First-principles data

| Crystal | Space group | Case | Functional | Result |
|---|---|---|---|---|
| zinc-blende cadmium(II) telluride | F-43m, cubic | fluorine dopant on a tellurium site, net charge +1 e | DFT (r2SCAN) | Bader effective charge of an individual Cd atom at a distance of 5.3 Å from the defect center 0.60 e; Te Bader charge averaged over 4 atoms located 5.4 Å from the center of the defect -0.58 e |
| ZrSi2 | Cmcm | added Cd atom, having taken the site of one Si, which it pushed off | DFT (r2SCAN) | Bader charge on Cd -0.25 e; local magnetic moment on Cd 0 Bohr magnetons; relaxation volume 21.4 Å3; closest Cd-Si contact 2.42 angstrom; closest Cd-Zr contact 2.74 angstrom |
| TiSi | Pnma | Cd on Ti's site | DFT (r2SCAN) | Bader charge on Cd 0.28 e; local magnetic moment on Cd 0 Bohr magnetons; relaxation volume 7.5 Å3; closest Cd-Si contact 2.57 angstrom; closest Cd-Ti contact 3.10 angstrom |
| MoC | P-6m2 | Cd migration by the vacancy mechanism, on C's site, paired with a vacancy of C | DFT (r2SCAN) | net atomic charge of Cd from Bader analysis, lowest-energy state -0.01 e; m_Cd, lowest-energy state 0 Bohr magnetons; ground-state relaxation volume 14.4 Å3; d_min(Cd-Mo) in the lowest-energy configuration 2.40 angstrom; d_min(Cd-C) in the lowest-energy configuration 2.49 angstrom |